PdNi2 (P-3m1) | GGA-PBE | lowest ω_opt(Γ) (< 0 if imaginary): 91.99 cm-1
In4GaP2As3 (Imm2) | GGA-PBE | lowest ω_opt(Γ) (< 0 if imaginary): 45.55 cm-1
TaNbC2 (P-6m2) | PET-OMAD-S (machine-learned potential) | lowest ω_opt(Γ) (< 0 if imaginary): 146.5 cm-1
Mn2Fe3 (Fmmm) | PET-OMat-S (machine-learned potential) | lowest ω_opt(Γ) (< 0 if imaginary): 73.27 cm-1
Fe4Ni (I4/m) | PET-OMat-S (machine-learned potential) | lowest ω_opt(Γ) (< 0 if imaginary): 188.2 cm-1
MgZn5O6 (P31m) | rigid-ion Morse (force field) | lowest ω_opt(Γ) (< 0 if imaginary): 115.5 cm-1
MnFe2 (P-3m1) | MEAM (force field) | lowest ω_opt(Γ) (< 0 if imaginary): 149.3 cm-1
InGaSe2 (R3m) | PET-OMAD-S+D3(BJ) (machine-learned potential) | lowest ω_opt(Γ) (< 0 if imaginary): 27.75 cm-1
NaLaAg2Zn2 (Cm) | PET-OMAD-S (machine-learned potential) | lowest ω_opt(Γ) (< 0 if imaginary): 65.35 cm-1
SnIrO4 (I41md) | GGA-PBEsol | lowest ω_opt(Γ) (< 0 if imaginary): 110.3 cm-1
HfTaSi (Pnma) | PET-MAD-S 1.6 (machine-learned potential) | lowest ω_opt(Γ) (< 0 if imaginary): 90.15 cm-1
WTiSi2 (P-6m2) | GGA-PBE | lowest ω_opt(Γ) (< 0 if imaginary): 158.4 cm-1
FeNiTe2 (P-3m1) | PET-OMat-S (machine-learned potential) | lowest ω_opt(Γ) (< 0 if imaginary): 89.19 cm-1
SrCdGeTe4 (P-42m) | PET-OMat-S+D3(BJ) (machine-learned potential) | lowest ω_opt(Γ) (< 0 if imaginary): 33.49 cm-1
TiNiAl4 (Amm2) | PET-OMat-S (machine-learned potential) | lowest ω_opt(Γ) (< 0 if imaginary): 123.8 cm-1
C (Fmmm), 2D sheet, N = 2 layers | rev-vdW-DF2 | lowest ω_opt(Γ) (< 0 if imaginary): 37.57 cm-1
ZrWC2 (P-6m2) | GGA-PBEsol | lowest ω_opt(Γ) (< 0 if imaginary): 170.1 cm-1
HfZrN2 (P-6m2) | PET-MAD-S 1.6 (machine-learned potential) | lowest ω_opt(Γ) (< 0 if imaginary): 154.3 cm-1
MnZnOTe (P3m1) | SevenNet-l3i5 (machine-learned potential) | lowest ω_opt(Γ) (< 0 if imaginary): 55.83 cm-1
Fe2CoNi (P4/mmm) | GGA-PBE | lowest ω_opt(Γ) (< 0 if imaginary): 170.4 cm-1
In2GaPAs2 (P3m1) | SevenNet-0 (machine-learned potential) | lowest ω_opt(Γ) (< 0 if imaginary): 41.24 cm-1
NbMoReS6 (Cm) | r²SCAN+D3(BJ)-ATM | lowest ω_opt(Γ) (< 0 if imaginary): 118.2 cm-1
WMoSi4 (Cmmm) | GGA-PBE | lowest ω_opt(Γ) (< 0 if imaginary): 173.3 cm-1
Mg2Cd3SeTe4 (Cm) | SevenNet-l3i5 (machine-learned potential) | lowest ω_opt(Γ) (< 0 if imaginary): 27.16 cm-1